Q: What does HSE06 on r2SCAN geometries give for a Ga atom (neighbours O at 1.83, 1.84, 1.85 and 1.88 Å; nearest metal Ga at 3.06 Å; 2.33 Å from the defect) at interstitial H (charge +1; as a hydroxyl; nearest metals Ga at 2.3 Å, In at 2.8 Å, In at 2.9 Å, In at 3.2 Å and In at 3.3 Å) in low-density non-crystalline InGaZnO4 (mass density 5.53 g/cm³) (remark: such values missed their lab check; a learned potential made the glass)?
A: The ⁷¹Ga quadrupole coupling C_Q (eQV_zz/h) is 9.2 MHz and the η_Q is 0.39.